Crystal; Space group; System; Method; Remark; Result
trigonal Be2Cd2HgSe5; P3m1; -; PBE; -; volume 24.7 Å3/atom
trigonal Hg2AsCl; P3m1; -; LAK; doubtful; average electron speed at the Fermi level 3.193 10⁵ m/s
tetragonal Ca4NSbBr2; I-4m2; P = 4 GPa; PBE0@PBE; -; theoretical smallest valence-to-conduction band gap at the same k-point 2.968 eV
cubic NdS; Fm-3m; -; r2SCAN; -; elastic Debye temperature θ_D 300.1 K